crystal  space group  system  functional  average DOS within approximately ±0.2 eV of the Fermi level [states/eV per atom]
Ti3Ga  Pmmn  (100) surface, 6.9 Å film  HSE06  0.890